Computed values

At the r2SCAN level, a (0001)-oriented surface of Zr5Si3B in P63/mcm, hexagonal shows a surface energy of 1.95 J/m2. At the r2SCAN level, a (001)-oriented surface of La2IrCu3 in Pmmn, orthorhombic shows a surface energy of 1.14 J/m2.